{"compound": "YSn3", "space_group": "Fm-3m, No. 225", "system": "pressurized to 1 GPa", "method": "PET-OMat-S (machine-learned potential)", "minimum optical phonon frequency ω_min at the Γ point (imaginary modes negative) [cm⁻¹]": 68.85}
{"compound": "Ti3CoPd2Ge3", "space_group": "Amm2, No. 38", "method": "PET-OMat-S (machine-learned potential)", "minimum optical phonon frequency ω_min at the Γ point (imaginary modes negative) [cm⁻¹]": 61.95}
{"compound": "ZrTiS4", "space_group": "P-3m1, No. 164", "system": "[0001]–[1-100] shear strain: +3.6%", "method": "optB88-vdW", "minimum optical phonon frequency ω_min at the Γ point (imaginary modes negative) [cm⁻¹]": -68.87}
{"compound": "InF3 (indium fluoride)", "space_group": "R-3c, No. 167", "system": "pressurized to 10 GPa", "method": "PET-MAD-S 1.6 (machine-learned potential)", "minimum optical phonon frequency ω_min at the Γ point (imaginary modes negative) [cm⁻¹]": 55.80}
{"compound": "Y8O8STe3", "space_group": "P4/mmm, No. 123", "method": "MACE-MPA-0 (machine-learned potential)", "minimum optical phonon frequency ω_min at the Γ point (imaginary modes negative) [cm⁻¹]": -47.90}
{"compound": "InGaS2", "space_group": "R3m, No. 160", "system": "using the InGaSe2 cell parameters", "method": "PBE+D3(BJ)", "minimum optical phonon frequency ω_min at the Γ point (imaginary modes negative) [cm⁻¹]": 56.74}
{"compound": "Nb7Mo", "space_group": "Pm-3, No. 200", "method": "GFN1-xTB (tight binding)", "minimum optical phonon frequency ω_min at the Γ point (imaginary modes negative) [cm⁻¹]": -70.45}
{"compound": "α-Ti", "space_group": "P63/mmc", "method": "PET-MAD-S 1.6 (machine-learned potential)", "minimum optical phonon frequency ω_min at the Γ point (imaginary modes negative) [cm⁻¹]": 118.2}
{"compound": "Sc2AlN3", "space_group": "P-3m1, No. 164", "system": "uniaxial [1-100] strain of +3%", "method": "GGA-PBEsol", "minimum optical phonon frequency ω_min at the Γ point (imaginary modes negative) [cm⁻¹]": 175.1}
{"compound": "TaMoCo2", "space_group": "Cmmm, No. 65", "system": "[001]–[100] shear strain: +3.6%", "method": "PET-OMat-S (machine-learned potential)", "minimum optical phonon frequency ω_min at the Γ point (imaginary modes negative) [cm⁻¹]": 64.49}
{"compound": "SnZrO3", "space_group": "R3m, No. 160", "system": "+1% (0001) biaxial strain", "method": "PBE+D3(BJ)-ATM", "minimum optical phonon frequency ω_min at the Γ point (imaginary modes negative) [cm⁻¹]": 132.8, "relative permittivity εr (electronic contribution, averaged over directions)": 5.855, "isotropically averaged refractive index n(λ → ∞)": 2.420, "birefringence n∥ − n⊥ relative to the optic axis": -0.115}
{"compound": "ZnZrO3 (zinc zirconate)", "space_group": "R3c, No. 161", "method": "SevenNet-l3i5 (machine-learned potential)", "minimum optical phonon frequency ω_min at the Γ point (imaginary modes negative) [cm⁻¹]": 60.32}
{"compound": "ThAu2Al2", "space_group": "P4/nmm", "system": "-0.75% biaxial strain in the (110) plane", "method": "GGA-PBEsol", "minimum optical phonon frequency ω_min at the Γ point (imaginary modes negative) [cm⁻¹]": 52.50}
{"compound": "GeSi7C8", "space_group": "R3m, No. 160", "method": "PET-OMAD-S (machine-learned potential)", "minimum optical phonon frequency ω_min at the Γ point (imaginary modes negative) [cm⁻¹]": 93.58}
{"compound": "MoSe2 (molybdenum diselenide)", "system": "ultrathin sheet, using the MoS2 cell parameters", "method": "Stillinger-Weber (force field)", "minimum optical phonon frequency ω_min at the Γ point (imaginary modes negative) [cm⁻¹]": 167.7}
{"compound": "Sr6N2PSb", "space_group": "P4/mmm, No. 123", "method": "PET-OMat-S (machine-learned potential)", "minimum optical phonon frequency ω_min at the Γ point (imaginary modes negative) [cm⁻¹]": 26.76}
{"compound": "wurtzite indium antimonide", "space_group": "P63mc, No. 186", "system": "+0.5% (11-20) biaxial strain", "method": "MACE-MPA-0 (machine-learned potential)", "minimum optical phonon frequency ω_min at the Γ point (imaginary modes negative) [cm⁻¹]": 35.49}
{"compound": "ScGaZnO4", "space_group": "R3m, No. 160", "method": "DFT-LDA", "minimum optical phonon frequency ω_min at the Γ point (imaginary modes negative) [cm⁻¹]": 101.6}
{"compound": "MgCdCa2O4", "space_group": "P3m1, No. 156", "method": "PET-OMat-S (machine-learned potential)", "minimum optical phonon frequency ω_min at the Γ point (imaginary modes negative) [cm⁻¹]": 64.07}
{"compound": "SiTe2 (silicon ditelluride)", "space_group": "P-3m1, No. 164", "method": "vdW-DF-C09", "minimum optical phonon frequency ω_min at the Γ point (imaginary modes negative) [cm⁻¹]": 83.21}
{"compound": "InAl2P3", "space_group": "P3m1, No. 156", "method": "GGA-PBE", "minimum optical phonon frequency ω_min at the Γ point (imaginary modes negative) [cm⁻¹]": 64.95, "relative permittivity εr (electronic contribution, averaged over directions)": 8.931, "isotropically averaged refractive index n(λ → ∞)": 2.989}
{"compound": "Cd3ZnS4", "space_group": "P-43m, No. 215", "system": "+0.5% (001) biaxial strain", "method": "PET-OMat-S (machine-learned potential)", "minimum optical phonon frequency ω_min at the Γ point (imaginary modes negative) [cm⁻¹]": 56.54}
{"compound": "Li2PbNSb", "space_group": "P4/mmm, No. 123", "method": "PET-OMAD-S (machine-learned potential)", "minimum optical phonon frequency ω_min at the Γ point (imaginary modes negative) [cm⁻¹]": -28.79}
{"compound": "Ti2InC", "space_group": "P63/mmc", "system": "at 3 GPa", "method": "CHGNet 0.3.0 (machine-learned potential)", "minimum optical phonon frequency ω_min at the Γ point (imaginary modes negative) [cm⁻¹]": 43.02}
{"compound": "MgZn2O3", "space_group": "I-4m2", "system": "+1.2% biaxial strain in the (001) plane", "method": "rigid-ion Morse (force field)", "minimum optical phonon frequency ω_min at the Γ point (imaginary modes negative) [cm⁻¹]": 145.0}
{"compound": "LiBS2", "space_group": "P3m1", "method": "SevenNet-l3i5 (machine-learned potential)", "minimum optical phonon frequency ω_min at the Γ point (imaginary modes negative) [cm⁻¹]": 138.0}
{"compound": "Sn4SeSTe2", "space_group": "P2/m, No. 10", "method": "MACE-MPA-0 (machine-learned potential)", "minimum optical phonon frequency ω_min at the Γ point (imaginary modes negative) [cm⁻¹]": -50.14}
{"compound": "LaSc", "space_group": "P4/mmm", "method": "GGA-PBEsol", "minimum optical phonon frequency ω_min at the Γ point (imaginary modes negative) [cm⁻¹]": 158.2}
{"compound": "K5LiSe3", "space_group": "P-62m, No. 189", "method": "GGA-PBEsol", "minimum optical phonon frequency ω_min at the Γ point (imaginary modes negative) [cm⁻¹]": 30.74}
{"compound": "InSe", "system": "sheet, +1% biaxial strain in its plane", "method": "PET-OMat-S (machine-learned potential)", "minimum optical phonon frequency ω_min at the Γ point (imaginary modes negative) [cm⁻¹]": 62.12}
{"compound": "rutile tin dioxide", "system": "[100]–[001] shear strain: +2.4%", "method": "GGA-PBEsol", "minimum optical phonon frequency ω_min at the Γ point (imaginary modes negative) [cm⁻¹]": 102.4}
{"compound": "W2MoS6", "space_group": "P3m1, No. 156", "system": "-3% (0001) biaxial strain", "method": "r²SCAN+D3(BJ)", "minimum optical phonon frequency ω_min at the Γ point (imaginary modes negative) [cm⁻¹]": 21.36}